Simulation summary

- gaseous ZnCl2(OH2)⁺, doublet, cation of: aquadichlorozinc: ωB97X-D3(BJ) r(Zn-Cl) (center to ligand) 2.187 Å, distance between Zn and O 1.936 Å, Cl–Zn–Cl interatomic angle 78 degrees, ∠Cl–Zn–O 141 degrees
- gaseous ZnClI, name: chloroiodozinc: ωB97X-D3(BJ) distance between Zn and Cl 2.092 Å, distance between Zn and I 2.389 Å, ∠Cl–Zn–I 180 degrees
- reactant complex for gas-phase abstraction from ZnCl₂ by atomic hydrogen to give ZnCl and HCl, spin multiplicity 2: ωB97X-D3(BJ) Zn-Cl bond length (bond that breaks during the reaction) 2.10 Å, Mayer bond order of the reaction's scissile Zn–Cl bond 1.08, hydrogen–chlorine distance for the bond that the reaction forms 3.05 Å, MBO(H–Cl) for the bond formed during the reaction 0.02
- the product complex of the gas-phase ligand exchange ZnCl2 + AlH(CH3)2 → ZnHCl + Al(CH3)2Cl, singlet: ωB97X-D3(BJ) Zn-Cl bond length (bond that breaks during the reaction) 2.31 Å, Mayer bond order of the reaction's scissile Zn–Cl bond 0.59, Al-H bond length (bond that breaks during the reaction) 4.73 Å, Mayer bond order of the reaction's scissile Al–H bond 0.00, zinc–hydrogen distance for the bond that the reaction forms 1.54 Å, MBO(Zn–H) for the bond formed during the reaction 0.97
- gaseous ZnCl2(NH3)⁺, doublet, cation of: amminedichlorozinc: ωB97X-D3(BJ) r(Zn-Cl) (center to ligand) 2.198 Å, distance between Zn and N 1.977 Å, Cl–Zn–Cl interatomic angle 76 degrees, smallest angle between Zn–Cl and Zn–N bonds at the same Zn atom 141 degrees, widest Cl–Zn–N angle 142 degrees
- gaseous ZnCl2(thf)⁺, doublet, cation of: dichloro(tetrahydrofuran)zinc: ωB97X-D3(BJ) r(Zn-Cl) (center to ligand) 2.201 Å, distance between Zn and O 1.879 Å, Cl–Zn–Cl interatomic angle 76 degrees, ∠Cl–Zn–O 142 degrees
- gaseous ZnCl(OiPr): PBE0-D3(BJ) coordination bond length Zn-Cl, central atom to ligand 2.068 Å, coordination bond length Zn-O, central atom to ligand 1.759 Å, IAO atomic charge at the Zn centre 1.37 e, QTAIM atomic charge q(Zn) at the central atom 1.16 e
- gaseous ZnCl(Me-amd), name: chloro(N,N'-dimethylacetamidinato)zinc: ωB97X-D3(BJ) distance between Zn and Cl 2.126 Å, shortest centre–ligand Zn–N bond distance 2.006 Å, longest Zn–N distance from the central atom to a ligand 2.011 Å, smallest angle between Zn–Cl and Zn–N bonds at the same Zn atom 146 degrees, widest Cl–Zn–N angle 147 degrees, N–Zn–N interatomic angle 67 degrees
- ZnCl₂ + Al(C₂H₅)₃ → Zn(C₂H₅)Cl + Al(C₂H₅)₂Cl (gas-phase ligand exchange): ωB97X-D3(BJ) length of the first reactant's zinc–chlorine bond undergoing reaction 2.08 Å, Mayer bond order of the first reactant's reacting zinc–chlorine bond 1.10, first reactant's Hirshfeld charge on zinc 0.56 e, length of the reacting Al–C bond in the second reactant 1.96 Å, Mayer's bond order for the reacting aluminum-carbon bond in the second-listed reactant 1.03, Hirshfeld charge on Al in the second reactant 0.57 e
- reactant-side complex (gas-phase protolysis, ZnCl₂ + CH₃OH → Zn(CH₃O)Cl + HCl), 2S+1 = 1: ωB97X-D3(BJ) Zn-Cl bond length (bond that breaks during the reaction) 2.13 Å, Mayer bond order of the reaction's scissile Zn–Cl bond 1.01, H-O bond length (bond that breaks during the reaction) 0.97 Å, Mayer bond order of the reaction's scissile H–O bond 0.95, zinc–oxygen distance for the bond that the reaction forms 2.09 Å, MBO(Zn–O) for the bond formed during the reaction 0.27
- product complex of the gas-phase ligand exchange ZnCl2 + Zn(C2H5)2 → Zn(C2H5)Cl + Zn(C2H5)Cl, 2S+1 = 1: ωB97X-D3(BJ) Zn-Cl bond length (bond that breaks during the reaction) 2.34 Å, Mayer bond order of the reaction's scissile Zn–Cl bond 0.52, Zn-C bond length (bond that breaks during the reaction) 5.16 Å, Mayer bond order of the reaction's scissile Zn–C bond 0.00, zinc–carbon distance for the bond that the reaction forms 1.96 Å, MBO(Zn–C) for the bond formed during the reaction 1.06
- gaseous ZnCl(dmae), name: chloro(2-dimethylaminoethoxo)zinc: ωB97X-D3(BJ) distance between Zn and Cl 2.129 Å, distance between Zn and O 1.835 Å, distance between Zn and N 2.138 Å, ∠Cl–Zn–N 114 degrees, ∠Cl–Zn–O 157 degrees, ∠N–Zn–O 89 degrees
- exit-channel complex of the gas-phase IrCl(CO)₃ + Zn(C₂H₅)₂ → Ir(C₂H₅)(CO)₃ + Zn(C₂H₅)Cl ligand exchange, 2S+1 = 1: ωB97X-D3(BJ) zinc–chlorine distance for the bond that the reaction forms 2.16 Å, MBO(Zn–Cl) for the bond formed during the reaction 0.95